DFT results

Within PBEsol, CdHgSTe (R3m) is found to have a length of lattice vector a of 4.372 Å and a lattice parameter c of 21.51 Å.
Within r²SCAN, a Li dopant on a Pt site (site 2 of 3) in AgPt3Au2 (C2) (with 5.56% lithium) is found to have a length of lattice vector a of 4.922 Å, a unit-cell edge length b of 8.560 Å, a lattice parameter c of 4.872 Å, a mean dopant-site bond length (CN = 12) of 2.816 Å and a change in cell volume per atom of -0.436 %.
Within LDA, a Ge dopant on an In site in indium sulphide (R-3c) (1 of 12 replaced) is found to have a length of lattice vector a of 6.505 Å, a lattice parameter c of 17.46 Å, a mean dopant-site bond length (CN = 6) of 2.528 Å and a change in cell volume per atom of -0.640 %.
potassium niobium oxide (Pm-3m) was studied in PBEsol, where its length of lattice vector a equals 3.986 Å, its density ρ equals 4.719 g/cm^3, its mean nearest-neighbour distance equals 2.158 Å and its average bond length from Nb to its 6 closest atoms equals 1.993 Å. As measured, it has a = 4.007 Å (cubic perovskite) and a density of 4.634 g/cm³ (cubic perovskite, calculated from crystal structure).
Si substituting for N in GaAlNAs (Pmm2) (1 in 8) was studied in PBE, where its length of lattice vector a equals 3.648 Å, its unit-cell edge length b equals 3.716 Å, its lattice parameter c equals 5.093 Å, its mean dopant-site bond length (CN = 4) equals 2.493 Å and its change in cell volume per atom equals 4.328 %.
CdHgTe2 (P3m1) was studied in PBEsol, where its length of lattice vector a equals 4.596 Å and its lattice parameter c equals 7.533 Å.
Within LDA, YSc2N3 (P-3m1) is found to have a length of lattice vector a of 3.230 Å, a lattice parameter c of 7.914 Å, a density ρ of 5.127 g/cm^3, a mean nearest-neighbour distance of 2.269 Å and a minimum distance between any two atoms of 2.251 Å.
Within PBE, hafnium titanate (P-421m) is found to have a length of lattice vector a of 4.755 Å and a lattice parameter c of 6.201 Å.
Within r²SCAN, Si substituting for Al in InGaAlAs3 (P3m1) (11.1% Si) is found to have a length of lattice vector a of 4.118 Å, a lattice parameter c of 10.10 Å, a mean dopant-site bond length (CN = 4) of 2.442 Å and a change in cell volume per atom of 0.305 %.
Within r²SCAN, a Ga dopant on a Cd site (site 3 of 3) in Th8Cd3Cu (P422) (1 of 6 replaced) is found to have a length of lattice vector a of 7.799 Å, a lattice parameter c of 5.603 Å, a mean dopant-site bond length (CN = 2) of 2.775 Å and a change in cell volume per atom of -0.912 %.
Within PBE, a Sn dopant on an Al site (site 2 of 3) in GaAl3B2P6 (Cm) (1 of 9 replaced) is found to have a length of lattice vector a of 13.71 Å, a unit-cell edge length b of 3.657 Å, a lattice parameter c of 8.775 Å, a mean dopant-site bond length (CN = 4) of 2.482 Å and a change in cell volume per atom of 1.325 %.
Ge5Si (Imm2) was studied in r²SCAN, where its length of lattice vector a equals 3.984 Å, its unit-cell edge length b equals 11.95 Å, its lattice parameter c equals 5.628 Å, its density ρ equals 4.850 g/cm^3, its mean nearest-neighbour distance equals 2.420 Å and its minimum interatomic distance excluding H atoms equals 2.401 Å.
Within rev-vdW-DF2, a Br dopant on a Te site (next to 3 Zr) in ZrTaTe4 (P-3m1) (with 6.25% bromine) is found to have a length of lattice vector a of 3.783 Å, a lattice parameter c of 13.54 Å, a mean dopant-site bond length (CN = 3) of 2.785 Å and a change in cell volume per atom of -0.341 %.
HfZrTiN3 (P3m1) was studied in r²SCAN, where its length of lattice vector a equals 3.159 Å and its lattice parameter c equals 7.693 Å.
Within PBE, LaScBiAlO6 (R3) is found to have a length of lattice vector a of 5.773 Å and a lattice parameter c of 13.92 Å.
NaScO2 (I41/amd) was studied in r²SCAN, where its length of lattice vector a equals 4.400 Å and its lattice parameter c equals 9.346 Å.